First-principles data

Task: estimate the r2SCAN+U result for CrSbO4 (I41md).
Answer: mean free path at which the normalized cumulative κ_ph reaches 0.5 at 300 K in r²SCAN+U BTE calculations 132.1 nm and 4-phonon to total scattering rate ratio τ_4ph⁻¹/τ_tot⁻¹ for heat-carrying modes (phonon BTE, r2SCAN+U, 300 K) 2.4 %

Task: estimate the r2SCAN meta-GGA result for the stannite SnBeCu2S4 (001) surface.
Answer: ionization potential 4.85 eV

Task: estimate the r2SCAN meta-GGA result for BeCdSn2As4 (I-4).
Answer: bulk modulus K 61 GPa

Q: What does r2SCAN, harmonic give for Zr3In2Te6 (C2/m) (element: In)?
A: The min ω_opt(Γ) (r2SCAN, < 0 if imaginary) is 45 cm⁻¹, the highest Γ-point phonon frequency without LO-TO splitting (r2SCAN) is 222 cm⁻¹, the r2SCAN frequency of the softest cell-doubling mode (imaginary shown as negative) is 28 cm⁻¹, the softest unstable phonon frequency calculated with the r2SCAN functional (negative, or 0 if there is none) is 0 cm⁻¹, the highest phonon frequency calculated with r2SCAN is 226 cm⁻¹ and the ⟨ω_ph⟩ (r2SCAN) is 99 cm⁻¹.

Task: estimate the r2SCAN+rVV10 result for a (10-14)-oriented surface of KLaS2 (potassium lanthanum sulfide) (R-3m).
Answer: surface energy σ 0.51 J/m^2

Task: estimate the r2SCAN+rVV10, with independent particles result for PdAsSe (P213).
Answer: film extinction coefficient at 193 nm 1.58, film refractive index at 193 nm 1.41 and film thickness required to reach an optical density of 3 at 193 nm 70 nm

Task: estimate the r2SCAN meta-GGA result for Sn3Sr9N2 (P-3m1).
Answer: phonon mean free path at 50% cumulative lattice thermal conductivity at 300 K (BTE, r2SCAN) 6.4 nm and 4-phonon to total scattering rate ratio for heat-carrying modes (phonon BTE, r2SCAN, 300 K) 16.2 %

Task: estimate the r2SCAN+rVV10 with independent particles and HSE06's gap, at long wavelengths result for AgMg2AlTe4 (I-42m).
Answer: long-wavelength birefringence in the independent-particle approximation 0.035 and index of refraction n(λ → ∞) at the independent-particle level 2.47